DFT results

When monoclinic C12H19BiN2O4S in Pc, no. 7 is calculated with r²SCAN+rVV10, the energy separation between the two highest valence bands is 0.00 eV.
When tetragonal ordered Mg0.5Cd0.5Se in I-42d, no. 122 is calculated with r²SCAN+rVV10, the energy separation between the two highest valence bands is 0.00 eV.
We ran DFT-r2SCAN on KAg5Cl6 in C2/m and found that its energy separation between the two highest valence bands is 0.00 eV.
We ran DFT-r2SCAN on monoclinic LiSrCuO2 in P2/c, no. 13 and found that its energy separation between the two highest valence bands is 0.29 eV.
When C8H18BrNO2SZn in P-1 is calculated with r²SCAN+rVV10, the energy separation between the two highest valence bands is 0.09 eV.
We ran DFT-r2SCAN on Sr4NpN5 in I4 and found that its energy separation between the two highest valence bands is 0.18 eV.
We ran r²SCAN+rVV10 on orthorhombic SbSCl in Pnma, no. 62 and found that its energy separation between the two highest valence bands is 0.39 eV.
When tetragonal NaRa4CuO4(CO3)2 in I-42m, no. 121 is calculated with DFT-r2SCAN, the energy separation between the two highest valence bands is 0.19 eV.